compound & space group & system & theory & remark & result \\
\hline
amorphous In-Ga oxide (In:Ga = 1:5) & - & Ga atom (neighbours O at 1.88, 1.89, 1.94, 1.98 and 1.99 Å; nearest metal Ga at 2.80 Å; 2.9 Å from the defect) at interstitial H (charge 0; as H on metal; nearest metals Ga at 2.1 Å, Ga at 2.2 Å, Ga at 2.9 Å, Ga at 2.9 Å and In at 3.1 Å) & r2SCAN meta-GGA & a learned potential made the glass; the structure isn't a minimum in HSE06; this form is never the stable one in HSE06 & local s spin magnetization inside the PAW sphere -0.002 electrons; p spin population ρ$_p$ inside the atom's PAW sphere -0.002 electrons; d-orbital spin population in the atom's PAW sphere 0.001 electrons \\
single-layer MoS$_2$ with an amorphous HfO$_2$ overlayer & - & O atom (bonded to 1 H at 0.97 Å and 1 Hf at 1.93 Å with an angle of 124°; 1.4 Å into the amorphous HfO2 from the interface) in a stack & PBEsol ΔSCF on HSE06+D3(BJ) geometries & atoms' shifts narrowly missed their lab check; one small model of the interface & O 1s chemical shift from the average binding energy in the bulk-like region of the amorphous HfO$_2$ 0.03 eV; initial-state O 1s CLS (vs. a-HfO$_2$ interior average) -0.53 eV; screening contribution to the O 1s binding energy shift relative to the average in the amorphous HfO$_2$ interior 0.56 eV \\
bare Cu(111) & - & reaction HfCp(NMe2)3 → Hf(C5H5)(NMe2)2* + NMe2* (HfCp(NMe2)3 = (cyclopentadienyl)tris(dimethylamido)hafnium) at a full inhibitor layer of pyrrole (bound by pyrrole → C4H4N* + ½ H2; 4.0 per nm²), 1.48 nm² cell, gas at 10 Pa & transition-state theory on optB88-vdW//r2SCAN+rVV10 & not checked against measurements; an unconfirmed saddle; the inhibitors move aside, over an unknown barrier; with estimated vibrations & log10 of the first-order rate constant for reaction of the adsorbed species, in s⁻¹, at 250 °C -3.0 \\
amorphous Al$_2$O$_3$ surface with an OH density of 7.2 nm⁻² & - & reaction O-H* + MoCl5 → O-MoCl4* + HCl at a full inhibitor layer of butyltrihydroxysilane (bound by Si(nBu)(OH)3 + OH* → SiC4H11O3* + H2O; 3.6 per nm²), less one molecule per cell,, 1.11 nm² slab cell, gas phase at 10 Pa & transition-state theory on optB88-vdW//r2SCAN+rVV10 & not checked against measurements; a product has no bond to the surface, and might desorb; an unconfirmed saddle; one patch of a glass that a learned potential made; the reference layer relaxed to a lower form; the separated products may be too high; the slab has a lower form; with estimated vibrations & log10 of the site-normalised net rate (s⁻¹) at 250 °C, parallel reactions not considered 4.1; log10 of the site-normalised net rate (s⁻¹) at 400 °C, parallel reactions not considered 4.1; log10 of the site-normalised net rate (s⁻¹) at 550 °C, parallel reactions not considered 4.0 \\
bare Ru(0001) & - & reaction CoCp(CO)2 → Co(C5H5)(CO)* + CO* (CoCp(CO)2 = dicarbonyl(cyclopentadienyl)cobalt) at a full inhibitor layer of butanethiol (bound by BuSH → C4H9S* + ½ H2; 5.7 per nm²), less one molecule per cell,, 1.57 nm² cell, gas at 10 Pa & transition-state theory on optB88-vdW//r2SCAN+rVV10 & not checked against measurements; from a constrained structure, not a true saddle; its electronic state is in doubt; the inhibitors move aside, over an unknown barrier; the top may be a constrained point on the way into the layer; with estimated vibrations & log10 of the first-order rate constant for reaction of the adsorbed species, in s⁻¹, at 250 °C -0.9 \\
3C-SiC (F-43m) containing 1.5×10²¹ cm⁻³ of substitutional Bi_Si (3.12% of the Si sublattice) & - & periodic dopants in the neutral charge state, lattice vectors of the r2SCAN-relaxed undoped host, spin-orbit effects omitted & TASK on r2SCAN geometries & the same calculation in HSE06 missed its lab check & calculated bandgap shift of the undoped host with the same number of added electrons and a uniform compensating background -0.045 eV; electron optical effective mass (undoped host, same electron concentration, jellium background) 0.346 m_e; bare free-carrier plasmon energy of the impurity-free host with the same number of added electrons in jellium 2.45 eV \\
a-In–Ga–Zn–O with cation ratio In:Ga:Zn = 2:1:3 & - & O atom (neighbours Ga at 1.80 Å (which has 3 O), Zn at 1.97 Å (4 O), In at 2.12 Å (6 O); 2.76 Å from the defect) at an O vacancy holding one H (charge 0; as H on metal; the missing O was bonded to 2 In, 1 Ga and 1 Zn; nearest metals Zn at 2.1 Å, In at 2.2 Å, In at 2.2 Å, Ga at 2.2 Å and Zn at 3.4 Å) & LAK on r2SCAN geometries & a learned potential made the glass; this form is never the stable one in HSE06 & local s spin magnetization inside the PAW sphere 0.002 electrons; p spin population ρ$_p$ inside the atom's PAW sphere 0.047 electrons \\
amorphous InGaZnO4 of low density (5.53 g/cm³) & - & O atom (neighbours Ga at 1.85 Å (which has 4 O), Zn at 2.04 Å (5 O), In at 2.10 Å (6 O); 3.09 Å from the defect) at an O vacancy holding one H (charge -1; as H on metal; the missing O was bonded to 2 In, 1 Ga and 1 Zn; nearest metals Zn at 1.6 Å, In at 2.0 Å, In at 2.7 Å, Ga at 3.3 Å and Zn at 3.4 Å) & LAK ΔSCF on r2SCAN geometries & not checked against measurements; a learned potential made the glass; metals trap two of the electrons, and in HSE06 such forms are almost never as stable as charge +1; includes a lasting rearrangement of the glass; without the cell's charged background, about 0.2 eV higher per unit of positive charge & XPS chemical shift ΔE$_b$ of the O 1s level relative to its mean in the defect-free film -1.05 eV \\
hydroxylated anatase TiO$_2$(001) at a terminal OH coverage of 4.7 nm⁻² & - & C atom (in C5H16NSi, which has no bond to the surface; bonded to 3 H and Si; C-Si 1.85 Å; one of 2 alike) of reacted SiMe3(NMe2) (turned into C5H16NSi (with H from the slab, with no bond to the surface)), surface concentration Γ = 0.78 nm⁻² & r2SCAN on r2SCAN+rVV10 geometries & the real surface's full reconstruction is left out; other products may be lower & Bader effective charge of carbon in the ground state -0.86 e; Bader charge of C with the core hole (hole charge included) -1.45 e; ΔN$_{Bader}$ of the adsorbate (core-hole state minus ground state, overestimates charge transfer) 0.05; spread of the C 1s initial-state shifts across like atoms (highest minus lowest) 0.06 eV \\
the gas-phase dissociation RhBr4 → RhBr3 + Br & - & - & CCSD(T)//ωB97X-D3(BJ) & not checked against measurements; a ground state's spin is unsure & energy required to break the bond at T = 0 K 1.62 eV \\
RhAl (rhodium aluminide) & Pm-3m & Rh$_\text{Al}$ defect & r2SCAN + dilute-defect thermodynamics & not checked against measurements & effective defect formation energy in the stoichiometric compound at low temperature 2.56 eV \\
hydroxylated m-ZrO$_2$(-111) slab with 4.5 bridge-bonded OH per nm² of surface & - & surface Zr atom (bonded to 6 O, and to Cl of the adsorbate; 1.5 Å below the adsorbate-free surface's top heavy atom; one of 2 alike) beside the adsorbed product of the step O-H* + HfCl4 → O-HfCl3* + HCl, surface concentration Γ = 0.75 nm⁻² & r2SCAN ΔSCF on r2SCAN+rVV10 geometries & its lab check passed, but had no case like this; the product may have lower forms; less sure for a transition metal in a compound & ΔE$_B$(Zr 3d5/2) relative to the substrate line -0.14 eV; initial-state contribution to the Zr 3d5/2 core-level shift relative to the substrate peak -0.20 eV; relaxation contribution to the Zr 3d5/2 chemical shift with respect to the substrate peak 0.06 eV \\